Computed values

orthorhombic YPd2Ga intermetallic [Pnma], r2SCAN-relaxed structure, c < b < a
functional: LAK + Boltzmann transport with a constant relaxation time
remark: the same calculation in r2SCAN missed its lab check on Hall coefficients for a constant mean free path
ordinary Hall effect (OHE) coefficient in a weak a-axis magnetic field at 295 K (negative for electrons): 0.702 ×10⁻¹⁰ m³/C
ordinary low-field Hall coefficient R_H for B ∥ b at 295 K (negative for electrons): 2.27 ×10⁻¹⁰ m³/C
normal Hall coefficient at 295 K in a weak magnetic field parallel to c (negative for n-type conduction): 3.08 ×10⁻¹⁰ m³/C
295 K ordinary Hall coeff. (low field, avg. over directions, − for electrons, + for holes): 2.02 ×10⁻¹⁰ m³/C

cubic scandium gallium carbide (Sc3GaC) [Pm-3m], structure optimized with r2SCAN
functional: r2SCAN + SOC + Boltzmann transport with a constant relaxation time
remark: the same calculation in r2SCAN missed its lab check on Hall coefficients for a constant mean free path; its Fermi surface is small, so slight doping could change this greatly
ordinary low-field Hall coefficient R_H at 295 K (negative for electrons): -224 ×10⁻¹⁰ m³/C